Simulation summary

formula  case  method  remark  ¹⁷O C_Q [MHz]
amorphous InGaZnO4 (a-InGaZnO4)  O atom (bonded to 1 In, 1 Ga and 1 Zn at 1.82 to 2.11 Å), pristine, quenched model 7  r²SCAN with semicore states  such values missed their lab check; a learned potential made the glass  3.44